First-principles data

At the DFT (r2SCAN) level, cubic HfRhSn [F-43m, cubic] shows a 450 nm reflectance of 48 %, a 550 nm reflectance of 48 %, a 633 nm reflectance of 36 % and a 650 nm reflectance of 35 %.
At the r2SCAN+rVV10 shifted to the HSE06 gap level, tetragonal F4PbRa [P4/nmm, tetragonal] shows a static refractive index n(0) of 1.75, an ε∞ of 3.05, a n(589 nm) of 1.77, a long-wavelength birefringence of 0.021, an optical birefringence at 589 nm of 0.027 and an Abbe number Vd of 37.
According to DFT (r2SCAN), 6H-perovskite Ba3O9Os2Zn has a mh* (ab plane) of 3.9 m_e and a hole effective mass along [001] of 24 m_e.
At the DFT (r2SCAN) level, Sc2WRuC3 [Cm] shows a formation energy per atom of -0.47 eV/atom.
According to DFT (r2SCAN), tetragonal CoFeSc6 [I4/mmm, tetragonal] has a Vzz(Fe) of 1.04 ×10²¹ V/m², a Fe-site field-gradient asymmetry parameter of 0.00, a Vzz(Co) of 1.04 ×10²¹ V/m², a Co-site field-gradient asymmetry parameter of 0.00, an abs(CQ) for Co of 10.5 MHz and a frequency of the uppermost Co NQR line of 2.26 MHz.
At the DFT (r2SCAN) level, tetragonal Cu2MgNi [P4/mmm, tetragonal] shows a 450 nm reflectance of 60 %, a 550 nm reflectance of 63 %, a 633 nm reflectance of 61 % and a 650 nm reflectance of 62 %.
At the DFT (r2SCAN) level, Y2PtAg3 [Pmm2] shows a number of electrons in occupied 4d states per Y atom of 2.0, an occupied Y 4d band center relative to the Fermi level of -2.40 eV, a number of electrons in occupied 5d states per Pt atom of 9.1, an occupied Pt 5d band center relative to the Fermi level of -3.06 eV, a number of electrons in occupied 4d states per Ag atom of 9.8 and an occupied Ag 4d band center relative to the Fermi level of -5.06 eV.
At the DFT (r2SCAN) level, orthorhombic Al3O7PmSr [Cmm2, orthorhombic] shows an atomic volume of 13.2 A^3/atom.
At the DFT (r2SCAN) level, Li4VTe3O12 [P2] shows a me* at 5° from the ab-plane normal of 4.5 m_e and an electron effective mass along a direction 5° from [100] of 31 m_e.
According to r2SCAN+rVV10, monoclinic CuHgInTe3 [Cm, monoclinic] has a shear modulus of 18.2 GPa, a Young's modulus E of 48.5 GPa, a Poisson's ratio (μ) of 0.33, a D_calc of 6.72 g/cm3, a K of 48.4 GPa and an A^U of 0.94.
At the DFT (r2SCAN) level, TiVMn [Amm2] shows a minimum vanadium–manganese bond distance d_min of 2.39 Å, a V–V nearest-neighbor distance of 2.44 Å, a minimum titanium–manganese bond distance d_min of 2.75 Å and a Ti–Ti nearest-neighbor distance of 2.79 Å.
At the DFT (r2SCAN) level, orthorhombic CoTiZn [Cmcm, orthorhombic] shows a logarithmic derivative of the magnetic moment with respect to volume of 12.0 and a K of 141 GPa.